Simulation summary

formula	space group	functional	remark	ΔH_mix relative to CdSiGeO₅ (C2/c) and ZnSiGeO₅ (C2/c) [meV/atom]
ZnCdSi₂Ge₂O₁₀	C2, monoclinic	r²SCAN	doubtful: the cell and its end members may not have kept one structure	30.52